Computed values

We ran r²SCAN on Al₃Lu/a-ZrO₂ (remark: a learned potential made the glass; this method failed a lab check: effective work function on HfO₂) and found that its effective work function (EWF) is 3.66 eV. We ran r2SCAN with hybrid band edges on a-NbO₁.₅₂N₀.₆₅ on top of 4H-SiC (remark: a learned potential made the glass) and found that its barrier height for holes going from 4H-SiC to NbO1.52N0.65 is 1.04 eV. When a ScSb(100)/Sr₂TiO₄(001) Schottky contact is calculated with r2SCAN+rVV10 with HSE06 band edges (remark: this method failed a lab check: a barrier's change between two metals on one substrate), the Schottky barrier height for electrons is 0.720 eV and the Schottky barrier height for holes is 2.81 eV. When GeS/HfSe₃ bilayer is calculated with r2SCAN+rVV10, the interfacial binding energy (E_b) is 16.8 meV/Å^2, the d_interlayer is 3.39 Å and the dipole-induced potential step at the interface is 0.0746 eV. We ran r2SCAN+rVV10 with HSE06 band edges on a Ti₂AlN(0001)/hexagonal Si₃N₄(101̄0) Schottky contact (remark: this method failed a lab check: a barrier's change between two metals on one substrate) and found that its Schottky barrier height for electrons is 3.10 eV and its Schottky barrier height for holes is 2.69 eV. When the (331) surface of cubic magnesium zinc telluride (Mg₃ZnTe₄) (space group P4̄3m, no. 215) is calculated with r²SCAN, the specific surface energy is 0.45 J m⁻². When the LaGaO₃/LaAlO₃ heterojunction, coherently strained to (001)-oriented NdGaO₃ is calculated with a dielectric-dependent hybrid+SOC (remark: this method failed a lab check: barrier for electrons), the barrier height for electrons going from LaGaO₃ to LaAlO₃ is -0.325 eV. We ran r2SCAN with HSE06 band edges on Ti on InAs(110) (remark: this method failed a lab check: a barrier's change between two contacts on one III–V crystal; this method failed a lab check: a barrier's change between two nitrides or other such compounds on Si or Ge) and found that its Schottky barrier height for electrons is -0.386 eV and its Schottky barrier height for holes is 0.635 eV. We ran r2SCAN+rVV10 on the monoclinic MoO₂(010)/cubic ZrO₂(111) interface (remark: this method failed a lab check: work of separation) and found that its work of separation (WoS) is 0.994 J m⁻². We ran r2SCAN+rVV10 with HSE06 band edges on SrO(100) on tetragonal ZrO₂(001) and found that its barrier height for holes going from SrO to ZrO₂ is 2.10 eV and its barrier height for electrons going from ZrO₂ to SrO is 1.18 eV. We ran r²SCAN on hexagonal copper silicide (Cu₃Si) (space group P6₃/mmc, no. 194) and found that its D_calc is 7.80 g/cc, its ΔE vs. competing phases is 24 meV/atom, its cohesive energy is 4.14 eV atom⁻¹ and its Fermi-level density of states is 0.25 per eV per atom. When the Si(111)/YF₃(101) interface is calculated with r2SCAN+rVV10, the minimum interfacial distance is 1.74 Å.